Calculated properties

| compound | space group | case | method | mean transverse strain [%] |
|---|---|---|---|---|
| GaSb (gallium(III) antimonide) | I-4m2, no. 119 | -0.75% axial strain in the [110] direction | DFT-PBEsol | 0.146 |
| Ga2SeS | P63mc | -2% uniaxial strain along [1-100] | PBE+D3(BJ) | 0.446 |
| In4Te2SeS | P3m1, no. 156 | -1% axial strain in the [11-20] direction | PBE+D3(BJ) | 0.294 |
| AlGaInSb3 | P3m1, no. 156 | -1% axial strain in the [1-100] direction | DFT-PBEsol | 0.301 |
| Rb3Cl2Br | P-6m2, no. 187 | -1.2% axial strain in the [0001] direction | DFT-PBE | 0.322 |
| ordered WS0.5Se1.5 | P3m1, no. 156 | -0.75% axial strain in the [1-100] direction | r2SCAN+D3(BJ) | 0.140 |
| InSc2Y2N5 | R3m, no. 160 | -1.5% axial strain in the [0001] direction | DFT-PBEsol | 0.321 |
| Al8BC5 | R-3m, no. 166 | +1.6% axial strain in the [0001] direction | DFT-PBEsol | -0.262 |
| ordered W0.25Mo0.75Se2 | P-6m2, no. 187 | +1% axial strain in the [1-100] direction | PBE+D3(BJ) | -0.178 |
| monoclinic hafnium dioxide | - | +3% axial strain in the [100] direction | DFT-PBE | -0.789 |
| Cu2Au | I4/mmm, no. 139 | -0.5% axial strain in the [110] direction | DFT-PBEsol | 0.171 |
| Hf2NbO6 | P-3m1 | -3.6% uniaxial strain along [0001] | DFT-PBE | 1.462 |
| anatase-type zirconium oxide | - | -1% axial strain in the [001] direction | DFT-PBEsol | 0.324 |
| Ta2NbN3 | P3 | -1.6% uniaxial strain along [11-20] | DFT-r2SCAN | 0.419 |
| trigonal elemental selenium | - | -0.8% axial strain in the [11-20] direction | PBE+D3(BJ) | 0.222 |
| Pb2TeSeO6 | Pm, no. 6 | -3% axial strain in the [010] direction | DFT-PBEsol | 0.861 |